{"formula": "Ca3Au8Sn3", "sg": "#2", "case": "neutral Au on the Sn site (8-fold site), supercell size: 28 atoms, reference: pure elements", "xc": "vdW-DF2", "remark": "doubtful: it includes the strain energy of another functional's geometry", "formation energy E_f [eV]": -0.51}
{"formula": "SrClBr", "sg": "P4/nmm", "case": "neutral Br interstitial, 24-atom cell", "xc": "r2SCAN", "maximum displacement of a host atom from its unrelaxed position [angstrom]": 0.159}
{"formula": "Nb3Cr5N4", "sg": "P4mm", "case": "V substituting for Cr (site 2 of 5), 1 in 20", "xc": "r2SCAN", "remark": "doubtful", "lattice constant a [angstrom]": 3.014, "cell parameter along the c axis [angstrom]": 14.67, "mean distance between the dopant and the closest atom [angstrom]": 2.095, "relative change in volume per atom [%]": 0.120}
{"formula": "VCo8", "sg": "#139", "case": "neutral H interstitial defect, 27-site supercell", "xc": "MS-B86bl", "remark": "doubtful", "density of states N(E) averaged over approximately E_F ± 0.4 eV [states/eV per atom]": 0.706, "spin polarisation near the Fermi level [%]": -52.89, "total spin magnetic moment of the cell [μ_B]": 33.87, "largest atomic spin magnetic moment [μ_B]": 1.656}
{"formula": "HfPdCu", "sg": "#129", "case": "neutral vacancy on the Cu sublattice, supercell size: 24 atoms, reference: pure elements", "xc": "PBEsol", "formation energy E_f [eV]": 1.45}
{"formula": "Ta5Nb3", "sg": "#123", "case": "(110) slab, t_film = 7.0 Å", "xc": "PBEsol", "workfunction [eV]": 4.80}
{"formula": "IrB2", "sg": "#59", "xc": "HSE06", "remark": "doubtful: it includes the strain energy of another functional's geometry", "E_form [eV atom⁻¹]": -0.15}
{"formula": "UVC2", "sg": "Pnma", "case": "(100) surface, 13.8 Å film", "xc": "PBEsol", "⟨d_NN⟩ [angstrom]": 2.086, "film thickness t from the outermost nuclear positions [angstrom]": 12.71, "minimum interatomic distance [angstrom]": 1.895}
{"formula": "In2Bi2S2SeTe3", "sg": "#44", "xc": "r2SCAN", "mean atomic volume [A^3/atom]": 29.2}
{"formula": "Fr2Ni3Te4", "sg": "#69", "xc": "r2SCAN", "E_form [eV atom⁻¹]": -0.54}
{"formula": "Be2SnGeAs4", "sg": "#82", "xc": "HSE06", "computed maximum bandgap in the neighbourhood of the Fermi energy [eV]": 1.323, "computed electronic gap between occupied and empty levels [eV]": 1.323}
{"formula": "Cs2TcCl4I2", "sg": "I4/mmm", "case": "neutral Cs vacancy, 36-atom cell", "xc": "rev-vdW-DF2", "density of states N(E) averaged over approximately E_F ± 0.4 eV [states/eV per atom]": 0.889}
{"formula": "Cd2Zn3SeSTe3", "sg": "#8", "xc": "PET-MAD-S 1.6+D3(BJ) (machine-learned potential)", "bulk elastic modulus [GPa]": 50}
{"formula": "Ga2Te2Se", "sg": "#9", "xc": "PBEsol", "E_form [eV atom⁻¹]": -0.37}
{"formula": "Li2ZnSiS2Te2", "sg": "#5", "xc": "PBEsol", "orientationally averaged electronic relative permittivity ε_r,∞": 6.558, "long-wavelength index of refraction (isotropic average)": 2.561}
{"formula": "NbCoGe", "sg": "Pnma", "case": "(100) surface, 9.4 Å film", "xc": "LDA", "density of states N(E) averaged over approximately E_F ± 0.2 eV [states/eV per atom]": 0.601}